DFT results

Crystal, Symmetry, System, Functional, Remark, Result
Zr2TiGeO8 (100), "Imm2, no. 44", film 9.9 angstroms in thickness, MVS, -, electron affinity 5.02 eV
RhZnSn, "F-43m, no. 216", "neutral rhodium on the zinc site (Rh_Zn), simulation box of 24 atoms", DFT-PBEsol, -, N(E) within ~0.4 eV of EF 0.556 states/eV per atom
AgAu4Sn, "C2/m, no. 12", -, mTASK, -, theoretical electronic band gap 0.00 eV
Pd2AgSe4, "I4_1/amd, no. 141", "copper atom occupying a silver lattice site (Cu_Ag), 1 out of 4", v2-sregTM, -, N(E) within ~0.4 eV of EF 0.491 states/eV per atom
hexagonal gadolinium oxide, -, -, DFT-PBEsol, -, highest spin moment of any atom 6.778 μB
Y6Cu6Te2Se, "P-62m, no. 189", -, DFT (LDA), doubtful: it includes the strain energy of another functional's geometry, formation energy -0.72 eV per atom
calcite-type ytterbium borate, -, -, DFT-HSE06, 4f levels left out, theoretical widest gap in the density of states around EF 7.238 eV; theoretical energy gap between occupied and unoccupied states 7.238 eV
L12 FePd3, "Pm-3m, no. 221", "aluminum atom occupying an iron lattice site (Al_Fe), 12.5% Al substitution", mBEEF, -, N(E) within ~0.4 eV of EF 0.707 states/eV per atom; DOS spin polarization near EF -39.11 %; total magnetization of the cell 31.44 μB; highest spin moment of any atom 3.505 μB